{"formula": "orthorhombic SrZnIn", "sg": "Pnma, no. 62", "xc": "DFT (r2SCAN)", "Sr 4d projected DOS at the Fermi level (states/eV per Sr atom)": 0.63, "Zn 3d projected DOS at the Fermi level (states/eV per Zn atom)": 0.011, "In 5s projected DOS at the Fermi level (states/eV per In atom)": 0.030, "In 5p projected DOS at the Fermi level (states/eV per In atom)": 0.83}
{"formula": "cubic dysprosium sesquioxide (Dy2O3)", "sg": "Ia-3, no. 206", "xc": "DFT (r2SCAN)", "K/G": 2.31, "P-wave velocity VP [km s⁻¹]": 5.44, "transverse sound velocity [km s⁻¹]": 2.85, "average sound velocity [km s⁻¹]": 3.19, "Debye temperature (ΘD) [K]": 386, "minimum lattice thermal conductivity κ_min [W/(m K)]": 1.0, "expt.": "longitudinal speed of sound 5.382 km/s (Mn2O3 type, polycrystal, 298 K, resonance), transverse speed of sound 2.809 km/s (Mn2O3 type, polycrystal, 298 K, resonance), Debye temperature 377.9 K (Mn2O3 type, polycrystal, 298 K, from elastic constants)"}